First-principles data

Calculations on the reaction Si-Si + CH3OH → Si-OCH3 + H-Si of one molecule with one Si-Si bond in a-Si:H with 10 at.% H (H12Si108 model) (at one representative 2.36 Å bond, attacked Si coordinated to 4 Si, leaving Si coordinated to 4 Si at 88°, 102° and 111° to that bond) with transition-state theory on r2SCAN+rVV10 (remark: not checked against measurements; a learned potential made the glass; some cells of the glass have a lower form; the highest of 3 saddles; no tunnelling or back reaction) yield a log10 per-bond rate (s⁻¹, equilibrated with 1 bar of gas, 400 °C) of -17.9 and a log10 per-bond rate (s⁻¹, equilibrated with 1 bar of gas, 900 °C) of -8.4.